crystal	system	method	remark	result
splitting of CF2C(O)CC(CF)O* into co-products CF2C(O)CCO* and CF* on the (111) face of copper	-	r2SCAN+rVV10//rev-vdW-DF2	the same calculation in rev-vdW-DF2 missed its lab check	forward activation barrier from the adsorbed reactant 0.83 eV
reaction Ru(C2H5)Cp(CO)* → Ru(C2H5)(Cp)* + CO* on Ru(10-11)	-	RPBE//rev-vdW-DF2	a bond is so stretched that an adsorbate may be little more than its pieces; the barrier may be far too high, as the path may not begin at the reactant's lowest pose; the path may not begin at the reactant's pose	forward activation barrier from the adsorbed reactant 0.61 eV
AlCl2* → AlCl* + Cl* on Ir(111)	-	optB88-vdW//rev-vdW-DF2	the same calculation in rev-vdW-DF2 missed its lab check	forward activation barrier from the adsorbed reactant 0.37 eV
reaction CoCl* → Co* + Cl* on Co/Si-terminated CoSi(100) precovered with 15.4 Si per nm²	1.17 nm² surface supercell	r2SCAN+rVV10//rev-vdW-DF2	the same calculation in rev-vdW-DF2 missed its lab check on clean surfaces' barriers; the surface itself rearranges; the layer rearranges into a higher form than its reference, and a lower one may exist; the slab's lower magnetic state isn't used	forward activation barrier from the adsorbed reactant 0.02 eV; Ea,rev (from separately adsorbed products) 1.30 eV
MoSi2(10-11) surface reaction HCO* → CH* + O* (hexagonal crystal structure, Si-terminated slab)	-	rev-vdW-DF2	this method missed its lab check	forward activation barrier from the adsorbed reactant 0.44 eV
the reaction Ta(CH3)Cl* → Ta(CH3)* + Cl* on N-terminated ε-TaN(10-11)	-	rev-vdW-DF2	this method missed its lab check	forward activation barrier from the adsorbed reactant 0.63 eV
reaction Mo((CH3)3CN)Cl* → MoCl* + (CH3)3CN* on Mo(110)	-	rev-vdW-DF2	this method missed its lab check; the saddle is mainly another motion than the bond's breaking	forward activation barrier from the adsorbed reactant 0.60 eV
H elimination from adsorbed cyclo[CH(CH2CH3)CH2CH2CH2CH2] to adsorbed cyclo[C(CH2CH3)CH2CH2CH2CH2] plus adsorbed H on the Si-terminated NiSi2(111) surface	-	rev-vdW-DF2	this method missed its lab check	forward activation barrier from the adsorbed reactant 1.55 eV; apparent activation energy relative to the gas-phase reactant 1.02 eV